DFT results

We ran r2SCAN on TiMoC2 (R-3m) (+2.4% uniaxial strain along [0001]) and found that its mean transverse strain is -0.530 %. We ran PBEsol on layered LiTiO2 (uniaxial [1-100] strain of +0.8%) and found that its mean transverse strain is -0.168 %. When CaOsO3 (I4/mcm) (+0.75% uniaxial strain along [110]) is calculated with PBE, the mean transverse strain is -0.187 %. We ran PBEsol on NaSr2SiI (P4mm) (-2% uniaxial strain along [001]) and found that its mean transverse strain is 0.066 %.